Computed values

## monoclinic zirconia (P2$_1$/c), Pb-on-Zr substitution, charge state +1, total spin 1/2, approximate point group C1
PBEsol on HSE06 geometries results
integrated spin density summed over all O sites: 1.03 electrons
integrated spin density summed over all Pb sites: 0.00 electrons
integrated spin density summed over all Zr sites: -0.03 electrons